Computed values

Task: estimate the DFT-r2SCAN result for Ir at the Σ17 (530)[001] symmetric tilt boundary in bcc Mo (solute swapped for a Mo atom 0.5 Å from the plane of the boundary, one per 0.87 nm² of boundary area) (remark: this method missed its lab check).
Answer: segregation energy relative to a substitutional site in bulk Mo (negative = favorable segregation) -1.35 eV

Q: What does DD-PBE0 on HSE06 geometries give for the Ni_Ti defect in tetragonal SrTiO3 (I4/mcm) (charge -1, spin 1/2, about C1 symmetry, nucleus: Ti with 6 O at 1.84 to 2.04 Å, 3.88 Å from the atom with the most spin, mean of 2 alike) (remark: some of the distortion may be the host's own)?
A: The integrated spin magnetization in the atom's Voronoi volume is 0.017 electrons.